Simulation summary

PBE predicts that a sheet of BiSb3SeS3Te2 has an energy of mixing from BiSb3Se4Te2 and BiSb3S4Te2 as such sheets of -1.144 meV/atom.